DFT results

When tetragonal ZnCrAsO6 (P4_2nm) is calculated with r2SCAN+U, the C11 is 283 GPa, the C12 is 170 GPa, the C13 is 155 GPa, the C33 is 375 GPa, the C44 is 79.6 GPa and the C66 is 187 GPa.
When trigonal LaYNi2Ga2 (P-3m1) is calculated with DFT-r2SCAN, the C11 is 127 GPa, the C12 is 94.8 GPa, the C13 is 72.6 GPa, the C33 is 78.5 GPa, the C44 is 21.0 GPa and the C14 is 7.7 GPa.
When ThRh2Si2 (I4/mmm) is calculated with DFT-r2SCAN, the C11 is 275 GPa, the C12 is 122 GPa, the C13 is 132 GPa, the C33 is 269 GPa, the C44 is 113 GPa and the C66 is 127 GPa.
When orthorhombic Ag8GaAl4 (Amm2) is calculated with DFT-r2SCAN, the C11 is 139 GPa, the C12 is 78.9 GPa, the C13 is 74.7 GPa, the C22 is 166 GPa, the C23 is 76.1 GPa and the C33 is 162 GPa.
We ran r2SCAN+rVV10 on orthorhombic Cs11RbO3 (Pmn2_1) and found that its C11 is 4.4 GPa, its C12 is 2.0 GPa, its C13 is 1.3 GPa, its C22 is 3.4 GPa, its C23 is 2.0 GPa and its C33 is 3.9 GPa.
When Bi2TeO5 (P21/c) is calculated with DFT-r2SCAN, the C11 is 105 GPa, the C12 is 46.5 GPa, the C13 is 28.1 GPa, the C22 is 75.2 GPa, the C23 is 16.1 GPa and the C33 is 45.1 GPa.
When monoclinic KS3 (P2_1/c) is calculated with r2SCAN+rVV10, the C11 is 39.6 GPa, the C12 is 3.6 GPa, the C13 is 7.0 GPa, the C22 is 28.4 GPa, the C23 is 10.3 GPa and the C33 is 21.2 GPa.
When hexagonal EuAgSb (P6_3/mmc) is calculated with r2SCAN+rVV10, the C11 is 128 GPa, the C12 is 51.7 GPa, the C13 is 29.0 GPa, the C33 is 52.5 GPa and the C44 is 33.0 GPa.
We ran DFT-r2SCAN on GdOs2 (P63/mmc) and found that its C11 is 285 GPa, its C12 is 195 GPa, its C13 is 178 GPa, its C33 is 277 GPa and its C44 is 53.3 GPa.
When triclinic CuV2O6 (copper metavanadate) (P-1) is calculated with DFT-r2SCAN, the C44 is 32.3 GPa, the C55 is 50.5 GPa, the C66 is 26.8 GPa, the C14 is 38.8 GPa, the C15 is -18.3 GPa and the C16 is 3.3 GPa.
When orthorhombic LaSc2Si4 (Immm) is calculated with DFT-r2SCAN, the C11 is 192 GPa, the C12 is 77.9 GPa, the C13 is 33.8 GPa, the C22 is 142 GPa, the C23 is 57.9 GPa and the C33 is 216 GPa.
When Zr3Zn3C (Fd-3m) is calculated with DFT-r2SCAN, the C11 is 241 GPa, the C12 is 80.2 GPa and the C44 is 85.7 GPa.